Q: What does ωB97M-V//r2SCAN+rVV10 give for the reaction Zr(hfac)3* + F* + Hhfac(g) → Zr(hfac)4* + HF(g) at a top Zr atom (originally bonded to 6 F; already out on the surface, 6.4 Å from its lattice site) on fluorine-terminated m-ZrO2(-111) with a F surface density of 18.0 nm⁻² (surface: rebuilt, cell area: 1.33 nm²) (remark: not checked against measurements; crowded by its periodic images; the last uptake includes an O atom's return to its site; the surface has many rebuilt forms, and lower ones may exist; the surface is metastable, as it has a lower form)?
A: The ligand uptake energy (negative = exothermic) is 0.39 eV.